Computed values

[HSE06+rVV10 on r²SCAN+rVV10 geometries] one Rh atom adsorbed on 6% biaxially tensile-strained free-standing pristine monolayer h-BN (remark: not checked against measurements): energy barrier for passing through the monolayer from the landing site = 3.46 eV
[r²SCAN+rVV10] one Ru atom on unsupported 1T-PtSe₂ monolayer with one missing Pt atom (remark: not checked against measurements; a trap on the path costs more to leave; from below, a trap on the path costs more to leave; assumes that the spin changes freely): activation energy for passing through the sheet from above, starting from the landing site = 0.92 eV, Ea for penetration of the sheet from below, from the landing site = 3.78 eV
[HSE06+rVV10 on r²SCAN+rVV10 geometries] single Ir atom on unsupported 1H-phase MoS₂ monolayer with a Mo vacancy and three of the S atoms bonded to it also missing, cut from the upper face (remark: not checked against measurements; the top is a crossing of two electronic states; leaving the opening costs more): activation energy for passing through the sheet from above, starting from the landing site = 0.09 eV, Ea for penetration of the sheet from below, from the landing site = 0.15 eV
[RPBE on r²SCAN+rVV10 geometries] single Na atom on freestanding pristine monolayer ZrS₂ in the 1T phase (remark: not checked against measurements; may not be converged): energy barrier for passing through the monolayer from the landing site = 4.26 eV
[RPBE on r²SCAN+rVV10 geometries] single Ag atom on unsupported 1H-phase MoSe₂ monolayer with one substitutional O at an upper-face Se site (remark: not checked against measurements): activation energy for passing through the sheet from above, starting from the landing site = 4.44 eV, Ea for penetration of the sheet from below, from the landing site = 4.49 eV
[r²SCAN+rVV10] one Sr atom on free-standing monolayer h-BN with a six-atom hole (one ring) (remark: not checked against measurements; the atom falls into the opening, which then holds it; leaving the opening costs more): energy barrier for passing through the monolayer from the landing site = 0.00 eV
[HSE06+rVV10 on r²SCAN+rVV10 geometries] one Ir atom on a free-standing trigonal-prismatic (1H) WSe₂ monolayer with two adjacent Se top-bottom pairs missing (remark: not checked against measurements; the top is a crossing of two electronic states; assumes that the spin changes freely; leaving the opening costs more): energy barrier for passing through the monolayer from the landing site = 0.11 eV, trans-sheet penetration energy barrier measured from the deepest adsorption or binding site = 0.37 eV
[rev-vdW-DF2 on r²SCAN+rVV10 geometries] Sn adatom on a free-standing h-BN monolayer with a 21.8° 5-7 grain boundary with B-B bonds (remark: not checked against measurements): activation energy for passing through the sheet from above, starting from the landing site = 5.76 eV, Ea for penetration of the sheet from below, from the landing site = 5.45 eV
[HSE06+rVV10 on r²SCAN+rVV10 geometries] one K atom on free-standing monolayer 1H-MoS2 with three empty S columns about one ring (remark: not checked against measurements): energy barrier for passing through the monolayer from the landing site = 4.66 eV
[r²SCAN+rVV10] single Hf atom on free-standing graphene with a three-atom vacancy (remark: not checked against measurements; leaving the opening costs more): energy barrier for passing through the monolayer from the landing site = 0.02 eV
[rev-vdW-DF2 on r²SCAN+rVV10 geometries] one Ir atom on free-standing monolayer 1H-WS2 with O in place of one S of the upper face (remark: not checked against measurements): activation energy for passing through the sheet from above, starting from the landing site = 3.12 eV, Ea for penetration of the sheet from below, from the landing site = 3.61 eV
[rev-vdW-DF2 on r²SCAN+rVV10 geometries] single In atom on freestanding graphene with a divacancy whose 4 edge carbons each bind a single H (remark: not checked against measurements): energy barrier for passing through the monolayer from the landing site = 3.42 eV